We ran r2SCAN on HfZr2Pt (P4/mmm, tetragonal) and found that its resistivity–mean free path product along the worst axis is 17.6 ×10⁻¹⁶ Ω m².
When Ba4YPu3O12 (Im-3m, cubic) is calculated with r2SCAN, the shortest Pu–O bond length is 2.13 Å, the shortest Y–O bond length is 2.23 Å and the shortest Ba–O bond length is 3.09 Å.
We ran r2SCAN+U+rVV10 on HgTi2Br6 (C2/m) and found that its average electron effective mass is 4.90 m_e.
When IrAuSb4 (P2_1/c, monoclinic) is calculated with r2SCAN, the average atomic basin volume of iridium from Bader analysis is 22.3 Å3, the average atomic basin volume of gold from Bader analysis is 23.9 Å3 and the average atomic basin volume of antimony from Bader analysis is 23.7 Å3.